Calculated properties

With PBE, we obtain for aluminum incorporated on the tin sublattice in Mn₂HgSn in Pmmm (sublattice concentration 1/8) an a-axis lattice constant of 3.079 Å, a lattice parameter b of 3.799 Å, a lattice constant c of 6.062 Å, a mean dopant–neighbour distance over the 12 closest atoms of 2.856 Å and a ΔV_atom/V_atom of -1.703 %.
Calculations on CsRb3Au7Sn2 in R3m with PET-OMat-S (machine-learned potential) yield a formation enthalpy of -0.38 eV/atom.